We ran r2SCAN+rVV10 on a top Hf atom (originally bonded to 6 F) carrying 4 H (the surface has 4 F fewer) on amorphous HfOF2 (1.39 nm² cell) (remark: one site of one small amorphous model) and found that its Bader charge of the Hf atom is 2.47 e, its total Bader charge of the ligands is -2.20 e, its outward displacement of the Hf atom is -0.20 Å, its length of the Hf atom's shortest bond to the surface is 2.16 Å and its number of the Hf atom's remaining bonds to the surface is 2.